Computed values

trimethylaluminium adsorbed on the Si(111) surface with each topmost Si bonded to a single Cl, undissociated, 0.87 molecules/nm²
functional: r2SCAN+rVV10
remark: at best metastable, as a reacted form is lower in r2SCAN+rVV10
minimum non-bonding separation of adsorbate Al from surface Cl: 3.60 Å